Simulation summary

Mo(111) contact to 1L-MoS2 by r2SCAN+rVV10 => unrelaxed W_sep 2.294 J m-2, interface distance d 1.792 Å, contact work function 4.000 eV, sheet-induced vacuum level shift 0.890 eV